First-principles data

- bare W(110) slab, reaction [C2H3O2]* + WCl5 → Cl* + [C2H3O2]WCl4* at a full inhibitor layer of acetic acid (bound by AcOH → C2H3O2* + ½ H2; 7.4 per nm²), supercell area 1.48 nm², p_gas = 10 Pa: transition-state theory on rev-vdW-DF2//r2SCAN+rVV10 (remark: not checked against measurements; from a constrained structure, not a true saddle; with estimated vibrations) log10 of the reaction probability per collision (400 °C) -29.5
- amorphous Si3N4 with 4.3 NH2 and 4.3 NH per nm², reaction Ru(PhEt)(Et-chd) → Ru(PhEt)* + Et-chd (Ru(PhEt)(Et-chd) = (1-ethyl-1,4-cyclohexadiene)(ethylbenzene)ruthenium) at a full inhibitor layer of acetic acid (bound by AcOH + NH2* → C2H3O2* + NH3; 4.3 per nm²), less one molecule per cell,, 1.16 nm² cell, gas at 10 Pa: transition-state theory on r2SCAN+rVV10 (remark: not checked against measurements; from a constrained structure, not a true saddle; its edge-sharing tetrahedra may be unusually reactive; one patch of a glass that a learned potential made; the slab has a lower form; with estimated vibrations) log10 of the reaction probability per collision (250 °C) -17.9
- a-Al₂O₃ (7.2 OH/nm²), reaction [C4H10O3P]* + Mo(PhEt)2 → [C4H10O3P]Mo(PhEt)* + PhEt (Mo(PhEt)2 = bis(ethylbenzene)molybdenum) at a full inhibitor layer of butylphosphonic acid (bound by BuPO3H2 + OH* → PC4H10O3* + H2O; 5.4 per nm²), less one molecule per cell,, supercell area 1.11 nm², p_gas = 10 Pa: transition-state theory on optB88-vdW//r2SCAN+rVV10 (remark: not checked against measurements; from a constrained structure, not a true saddle; one patch of a glass that a learned potential made; the products lie above the transition state; the reference layer relaxed to a lower form; the slab has a lower form; with estimated vibrations) log10 of the reaction probability per collision (250 °C) -22.1
- gas-phase oxidative addition Pt(CH3)2(cod) + NH3 → PtH(CH3)2(NH2)(cod), cod: 1,5-cyclooctadiene: transition-state theory with Eckart tunneling on ωB97M-V//ωB97X-D3(BJ) (remark: this method missed its lab check on rates; may be far slower at low pressure) log10 of the reaction probability per collision (100 °C, high-pressure limit) -32.3, log10 of the reaction probability per collision (200 °C, high-pressure limit) -26.5, log10 of the reaction probability per collision (300 °C, high-pressure limit) -22.6, log10 of the reaction probability per collision (400 °C, high-pressure limit) -19.9
- the gas-phase ligand exchange Ti(CH3)Cl3 + BH3 → TiHCl3 + BH2CH3: transition-state theory with Eckart tunneling on ωB97M-V//ωB97X-D3(BJ) (remark: not checked against measurements; part of the path wasn't followed, so the barrier may be higher; overstated, as the saddle lies below the reactants; the pair may be trapped as a complex) log10 of the reaction probability per collision (100 °C, high-pressure limit) -4.6, log10 of the reaction probability per collision (200 °C, high-pressure limit) -4.3, log10 of the reaction probability per collision (300 °C, high-pressure limit) -4.2, log10 of the reaction probability per collision (400 °C, high-pressure limit) -4.0
- bare Ru(0001) slab, reaction AlMe2(OiPr) → AlMe(OiPr)* + Me* (AlMe2(OiPr) = isopropoxodimethylaluminium), supercell area 1.01 nm², p_gas = 10 Pa: transition-state theory on optB88-vdW//r2SCAN+rVV10 (remark: r2SCAN+rVV10 missed its lab check on sticking probabilities; an upper limit; no saddle was found) log10 of the reaction probability per collision (250 °C) 0.0
- a-TiO₂ (4.1 OH/nm²), reaction [C2H5O]* + MoO2Cl2 → Cl* + [C2H5O]MoO2Cl at a full inhibitor layer of ethanol (bound by EtOH + OH* → C2H5O* + H2O; 4.1 per nm²), supercell area 1.46 nm², p_gas = 10 Pa: transition-state theory on r2SCAN+rVV10 (remark: not checked against measurements; no saddle was found; one patch of a glass that a learned potential made; the products lie above the transition state; with estimated vibrations) log10 of the reaction probability per collision (400 °C) 0.0
- bare Mo(110) slab, reaction TaCl5 → TaCl2* + Cl* + Cl* + Cl* (in which further bonds part too), supercell area 1.12 nm², p_gas = 10 Pa: transition-state theory on optB88-vdW//r2SCAN+rVV10 (remark: r2SCAN+rVV10 missed its lab check on sticking probabilities; a higher saddle may lie on the way; an upper limit; no saddle was found) log10 of the reaction probability per collision (250 °C) 0.0